Calculated properties

Formula	Symmetry	System	Method	Remark	Result	experiment
Na3LiCa4Tl4Sn4	No. 215	-	PET-MAD-S 1.6 (machine-learned potential)	-	formation enthalpy -0.44 eV per atom	-
GdCoSi3	No. 107	-	PBEsol	-	a 4.029 Å; c-axis length 9.463 Å	-
ReOF2	-	Mn_Re center in a sheet, 1 in 8	PBEsol	doubtful: the moment doesn't fit the electron count, so bands are partly filled on this k-mesh	calculated energy gap between occupied and unoccupied states 0.000 eV	-
Ti2Ag3	No. 129	(100) face, 5.0 Å film	r²SCAN+SOC	doubtful	total magnetic moment per atom 0.45 μB per atom	-
FrAsH	No. 12	(010) face, 8.6 Å film	HSEsol	-	CBM depth below vacuum 2.54 eV	-
BaLaAl2Ge2	No. 164	neutral v_La center, 54-atom cell, from the pure elements	OFR2	doubtful: it includes the strain energy of another functional's geometry	E_f 3.60 eV	-
Pt2PdNi4	No. 160	(11-20) face, 4.0 Å film	r2SCAN	-	surface formation energy 2.08 J/m2	-
MgBeZn2Te4	P3m1	-	MACE-MPA-0 (machine-learned potential)	without LO-TO splitting	maximum zone-center phonon frequency (no LO-TO splitting) 468 cm-1	-
UCoO4	No. 74	Fe_Co center, 1 in 4	HSE06	-	calculated largest energy gap near the Fermi level 1.109 eV; calculated energy gap between occupied and unoccupied states 1.109 eV; net spin magnetisation per cell 13 μB; maximum site-projected spin moment 3.295 μB	-
WTlO4	No. 65	-	HSE06	-	calculated band gap 0.00 eV	-
WMn2Al	No. 225	(110) face, 4.1 Å film	LDA	-	calculated band gap 0.00 eV	-
TiRh2Sn	I4/mmm	(100) surface, 6.1 Å film	r²SCAN+SOC	-	work function φ 4.31 eV	-
SrCa3Cu4	No. 156	Ta_Ca center (site 3 of 3), 1 in 12	HSE06	doubtful	substitution energy 3.33 eV	-
CaNiSi2	No. 194	-	HSE06	-	calculated band gap 0.00 eV	-
Cs2FeNiC6N6	No. 225	-	PBEsol	-	maximum site-projected spin moment 1.596 μB	-
filled skutterudite CeRu4P12	-	neutral P_Ru center, 34-atom cell, from the pure elements	MACE-MPA-0 (machine-learned potential)	-	E_f 3.25 eV	-
Ba2Cu3O5	No. 65	-	r2SCAN	-	formation enthalpy -1.59 eV per atom	-
La8Zn	No. 139	(110) face, 7.5 Å film	PBEsol	-	surface formation energy 0.83 J/m2	-
AuTlS2	No. 127	(100) face, 7.4 Å film	HISS+SOC	-	calculated band gap 1.48 eV	-
MgZn2Te3	No. 119	(100) face, 10.9 Å film	r²SCAN+D4	-	ionisation energy 5.59 eV	-
CoNiSn4	No. 166	(11-20) face, 6.5 Å film	r²SCAN+rVV10	-	calculated band gap 0.00 eV	-
PbSn4S5	No. 79	neutral Sn_S center (next to 1 Pb and 5 Sn), 30-atom cell	HSE06	doubtful: the cells may differ in a second way, such as a distortion that only some of them made, so their differences needn't come from the stated change	calculated energy gap between occupied and unoccupied states 0.050 eV	-
TiVSn2S8	No. 12	neutral Sn_i center, 24-atom cell, from the pure elements	r2SCAN	-	E_f -0.83 eV	-
Rh2NiInB	No. 123	-	r2SCAN	-	volume 13.1 Å³/atom	-
Rb3K3Cd6As5P	No. 157	-	CAM-B3LYP	doubtful: it includes the strain energy of another functional's geometry	energy relative to the composition-weighted average of RbKCd2P2 and RbKCd2As2 in their P-3m1 forms 0.900 meV atom⁻¹	-
sodium gallate	No. 122	(110) face, 5.5 Å film	LDA	-	surface formation energy 1.39 J/m2	-
La3IrPd2Sn3	No. 189	(10-10) face, 6.5 Å film	HSE06	-	calculated band gap 0.00 eV	-
K2NiF4-type dicalcium silicate	-	(001) face, 11.6 Å film	HSE06	-	CBM depth below vacuum 0.70 eV	-
Mg2TaN3	No. 12	(010) face, 13.9 Å film	HISS+SOC	-	calculated band gap 1.64 eV	-
InGa3Sb4	No. 25	-	HSE06	-	calculated largest energy gap near the Fermi level 0.491 eV; calculated energy gap between occupied and unoccupied states 0.491 eV	Ga0.75In0.25Sb (alloy, F-43m): band gap = 0.5 eV (polycrystal, 300 K, electrical and optical)
Ta3NbC2N2	No. 25	-	PBEsol	-	D(E) averaged from about 0.4 eV below to about 0.4 eV above EF 0.497 states/eV per atom	-
MgZrPdAg	No. 216	(110) face, 13.9 Å film	PBEsol	-	D(E) averaged from about 0.2 eV below to about 0.2 eV above EF 0.652 states/eV per atom	-